PBEsol on HSE06 geometries run on diamond cubic silicon (Fd-3m), Sc_i, charge +2, spin 1/2, about C3v symmetry, nucleus: Si with 4 Si at 2.35 to 2.36 Å, 4.55 Å from the atom with the most spin, mean of 3 alike finished: integrated spin magnetization in the atom's Voronoi volume = 0.005 electrons
DFT-LDA run on Sc- and Nb-codoped o-HfO2 (Pca2₁), Sc at 3.12% and Nb at 3.12% of the cation sublattice, stress-free boundary conditions, one quasirandom Hf30ScNbO64 simulation cell, whole-cell polarization switching that swaps polar and spacer layers (remark: not checked against measurements; another path to the same state is lower) finished: energy barrier to polarisation reversal, ΔE_b = 128.8 meV per formula unit
DD-PBE0 on HSE06 geometries run on HfZrO4 (Pc), vacancy of O next to a vacancy of O, polar orthorhombic phase, Hf and Zr in alternate (001) planes, charge +1, spin 1/2, on the O site with 1 Hf and 2 Zr at a mean 2.11 Å and the O site with 2 Hf and 2 Zr at a mean 2.19 Å, about C1 symmetry, nucleus: O with 2 Hf at 2.06 to 2.11 Å and 1 Zr at 2.11 Å, 3.29 Å from the atom with the most spin finished: ¹⁷O hyperfine coupling (A_xx + A_yy + A_zz)/3 = -6.30 MHz, ¹⁷O anisotropic HFCC A_aniso (A∥ = A_iso + 2A_aniso) = -3.70 MHz, eQV_zz/h at the ¹⁷O nucleus = 1.12 MHz, integrated spin magnetization in the atom's Voronoi volume = 0.039 electrons
r2SCAN ΔSCF on r2SCAN+rVV10 geometries run on uncovered (111) face of copper, surface Cu atom (bonded to 9 Cu, and to Br of the adsorbate; level with the adsorbate-free surface's top heavy atom; one of 4 alike) beside intact adsorbed ZrBr4, areal coverage of 1.14 per square nanometer (remark: its lab check passed, but had no case like this) finished: Cu 2p3/2 BE (vs. E_F, one-point calibration to experiment) = 932.63 eV, ΔE_B(Cu 2p3/2) relative to the substrate line = -0.17 eV, initial-state term of ΔE_B(Cu 2p3/2) relative to the substrate line = -0.34 eV, final-state (screening) contribution to the Cu 2p3/2 binding energy shift from the substrate line = 0.17 eV
r2SCAN meta-GGA run on Mo-terminated A15 Mo3Si(001) / 7 Cl atoms per nm² / Mo2Si-terminated A15 Mo3Si(001) junction, sequence from the lowest layer up, close-packed atomic rows parallel to each other (remark: this method missed its lab check; an idealized interface; a lower structure may exist) finished: work of separation along the weakest cleavage plane = 1.49 J m-2
r2SCAN+rVV10//rev-vdW-DF2 run on C2H4 adsorbed on Ir(111), 1.03 nm² surface supercell (remark: at best metastable in rev-vdW-DF2; a forced packing, past saturation) finished: E_ads per adsorbate at 8.7 nm⁻² (average, negative = bound) = 0.29 eV
r2SCAN-D4//ωB97X-D3(BJ) run on loss of OH from GeCl(OH)2 to give GeCl(OH) in the gas phase (remark: not checked against measurements) finished: bond dissociation energy (BDE) at 0 K = 2.20 eV
ωB97M-V/SMD//B3LYP-D4 with no outer waters run on [PdCl4]2− in water, sq. planar, 2S + 1 = 1 finished: E_HOMO = -8.843 eV, E_LUMO (possibly a diffuse state) = -0.267 eV, continuum solvation energy = -713.4 kJ mol⁻¹, dipole moment in the center-of-mass frame = 0.00 D